Calculated properties

With DFT-r2SCAN, we obtain for the (0001) surface of Zr6AlO (R-3) a surface energy per unit area of 1.63 J/m^2. With G0W0@r²SCAN, we obtain for BaCu4As2 (R-3m) an inelastic lifetime τ of 2 eV electrons in the G0W0 approximation of 8.4 fs, a mean free path for inelastic scattering of 2 eV electrons at the G0W0 level of 4.3 nm, a mean free path for inelastic scattering of 5 eV electrons at the G0W0 level of 1.6 nm, a τh at 2 eV (G₀W₀) of 9.5 fs and a G0W0 hole inelastic mean free path at 2 eV of 1.87 nm. Calculations on SnGe2O6 (P4_2/mnm) (carriers: electrons) with PBEsol, with the gap widened to HSE06's yield an electronic dielectric constant with a scissor shift to the HSE06 band gap of 4.0 and a total (electronic + ionic) dielectric constant with the gap shifted to that of HSE06 of 14.0. Calculations on MgHgCd2Se4 (I-42m) with Boltzmann equation in r²SCAN+rVV10 yield a ratio of coherence conductivity κc to total lattice thermal conductivity κL at 300 K (BTE with the r2SCAN functional) of 7.70 %, a ratio of largest to smallest principal lattice thermal conductivity at 300 K from the phonon Boltzmann equation at the r²SCAN level of 1.05, a lowest directional κL at 300 K (r2SCAN, phonon BTE) of 1.32 W m⁻¹ K⁻¹, a r2SCAN BTE mode-averaged phonon linewidth normalized by frequency at 300 K of 3.64 % and an average lattice thermal conductivity at 300 K from the Boltzmann transport equation with r2SCAN of 1.36 W m⁻¹ K⁻¹.